Simulation summary

Sc at the Σ9 (114)[1-10] symmetric tilt grain boundary in bcc Mo, one solute atom per 0.84 nm² by RPBE (remark: the same calculation in r2SCAN missed its lab check) -> E_seg,min (from a bulk Mo substitutional site, negative if bound) -1.31 eV